[HSE06-D3(BJ)] α-cristobalite SiO2(101) slab bearing 4.9 single silanols (≡Si-OH) per square nanometer of surface, band of the Si-O stretch of OH bonded to Hf and Si (one mode per cell) at the reacting site after the step O-HfBr3* + H2S → O-HfBr2(SH)* + HBr (earlier: HfBr4 binds at O-H and loses Br as HBr), cell area 1.6 nm² (remark: not checked against measurements; the product may have lower forms): infrared intensity per cell for polarization perpendicular to the surface = 64 km/mol